C4Si [R-3m], (10-11) surface, 9.5 Å film; PET-OMAD-S (machine-learned potential); surface energy σ 2.35 J m-2
FeS, sheet; DFT (r2SCAN); E_vac − EF 4.92 eV
monoclinic Cu4Co (100) [C2/m, no. 12], 3.7 Å thick; DFT (PBEsol); E_vac − EF 4.81 eV
milotaite (PdSbSe), neutral antisite palladium on the selenium sublattice (Pd_Se), cell size N_atoms = 24; DFT (r2SCAN); DOS within ~0.4 eV of EF 0.400 states/eV per atom
hexagonal α-aluminum sulfide, neutral aluminum vacancy (V_Al) (5-fold site), cell size N_atoms = 30; DFT (r2SCAN); total spin moment ms of the cell 1 μB; largest atomic spin magnetic moment 0.326 μB
orthorhombic Ag2Sr [Imma, no. 74]; MACE-MPA-0 (machine-learned potential); E_f -0.31 eV per atom
CoCu3 [Pm-3m]; SevenNet-0 (machine-learned potential); lowest zone-centre optic mode frequency (negative when imaginary) 159.2 1/cm
PdAuIn8 [C222]; DFT (LDA); calculated band-gap energy 0.00 eV